* Fe₂Rh₄GaAl (P4/mmm, No. 123): r2SCAN meta-GGA density 9.62 g/cm³
* Ag₄ZnGa₂ (Immm, No. 71): r2SCAN meta-GGA mean Bader charge (Ag) -0.14 e, mean Bader charge (Zn) 0.26 e, mean Bader charge (Ga) 0.14 e
* SrPdZn (P6̄m2, No. 187): r2SCAN meta-GGA absorption of a small sphere in water (400 to 700 nm) 28 μm²/μm³, absorption of a small sphere in water (700 to 1350 nm) 9.5 μm²/μm³
* VFe5Ni6 (C2/m): r2SCAN meta-GGA electrons per atom (filled shells, V 3d) 3.9, band centre from the Fermi level (filled shells, V 3d) -2.55 eV, electrons per atom (filled shells, Fe 3d) 6.7, band centre from the Fermi level (filled shells, Fe 3d) -3.07 eV, electrons per atom (filled shells, Ni 3d) 8.8, band centre from the Fermi level (filled shells, Ni 3d) -2.39 eV